Calculated properties

Crystal & Symmetry & Case & Method & Shortest interatomic distance from Te in the bulk crystal (charge state +1) [Å] & Löwdin charge of Te in the bulk, charge state +1 [e] \\
\hline
gallium(III) arsenide & F-43m & Te replacing As at the Ga-core Frank partial of vacancy type, partial with b = 1/3⟨111⟩ bounding a (111) stacking fault, ξ ∥ ⟨110⟩, lowest-energy core of those found, 1 defect per 16.0 Å of line length & r2SCAN & 2.68 & 0.30 \\